Calculated properties

Compound	Case	Functional	Remark	Result
amorphous Si3N4 slab terminated by F (4.3 per nm²) and NH (4.3 per nm²)	reaction Hf(OtBu)4 → Hf(OtBu)3* + OtBu* (opening one of the surface's Si-N bonds; Hf(OtBu)4 = tetrakis(tert-butoxo)hafnium), 1.16 nm² periodic slab model	rev-vdW-DF2//r2SCAN+rVV10	not checked against measurements; its edge-sharing tetrahedra may be unusually reactive; one patch of a glass that a learned potential made; the slab has a lower form	reaction energy (from the separated reactants to the adsorbed products) -0.73 eV
(0001) facet of hexagonal La2O3 bearing 10.0 hydroxyl (OH) groups per square nanometer	reaction O-H* + MoO2Cl2 → O-MoOCl2(OH)*, 1.20 nm² periodic slab model	optB88-vdW//r2SCAN+rVV10	not checked against measurements; other bonds change too; the slab has a lower form; the surface has many forms, and lower ones may exist	reaction energy (from the separated reactants to the adsorbed products) -2.18 eV
clean (100) surface of TiN	reaction MoCl5 → MoCl4* + Cl* at a full inhibitor layer of phenol (bound by phenol → C6H5O* + ½ H2; 5.6 per nm²), less one molecule per cell,, 1.78 nm² periodic slab model	rev-vdW-DF2//r2SCAN+rVV10	not checked against measurements	reaction energy (from the separated reactants to the adsorbed products) -2.57 eV
amorphous SiO2 with 4.1×10¹⁴ OH/cm²	reaction [C2H3O2]* + RuCpEt(CO)2 → [C2H3O2]Ru(C5H5)Et(CO)* + CO (RuCpEt(CO)2 = dicarbonyl(cyclopentadienyl)(ethyl)ruthenium) at a full inhibitor layer of acetic acid (bound by AcOH + OH* → C2H3O2* + H2O; 3.4 per nm²), 1.45 nm² periodic slab model	HSE06-D3(BJ)//r2SCAN+rVV10	not checked against measurements; one patch of a glass that a learned potential made; the slab has a lower form	reaction energy (from the separated reactants to the adsorbed products) 1.00 eV; reaction energy (from the separated reactants to the separated products) 1.22 eV